Calculated properties

When CaF2-type cobalt disilicide (+6.75% shear, axes [110] and [001]) is calculated with LDA (remark: without LO-TO splitting), the highest optical phonon frequency at Γ is 368 cm^-1.
We ran LDA on tetragonal YBiO2I2 in P4mm (remark: without LO-TO splitting) and found that its highest optical phonon frequency at Γ is 478 cm^-1.